Calculated properties

formula, symmetry, case, theory, result
WTaO4, P-6m2, -, PBE+D3(BJ), ΔEf -2.08 eV/atom
TaSbO5, "Pm, monoclinic", -, LDA, min. optical phonon freq. at Γ (imag. as negative) 69.17 1/cm; ⟨ε∞⟩ 4.595; directionally averaged long-wavelength refractive index 2.144
W6Nb, "Fmmm, orthorhombic", -, PET-MAD-S 1.6 (machine-learned potential), bulk elastic modulus 213 GPa
NiPtTi2Si4, "Pm, monoclinic", -, SevenNet-l3i5 (machine-learned potential), ΔEf -0.52 eV/atom
SnTiCaSrO6, "I-4, tetragonal", -, PBE, effective mass of electrons 0.66 mₑ
Co5PtFeMn, "Pmmm, orthorhombic", -1% uniaxial strain parallel to [010], PBEsol, density of electronic states g(E) within roughly 0.2 eV on either side of the Fermi level 1.251 states/eV per atom; spin polarisation in the vicinity of the Fermi level -38.00 %; largest single-site spin moment (m_max) 2.936 μB
In2GaP3, "Cmcm, orthorhombic", -, PBEsol, ΔEf 0.02 eV/atom
zinc-blende ZnS, -, -, PBE, relative total energy (P63mc phase taken as zero) -1.59 meV per atom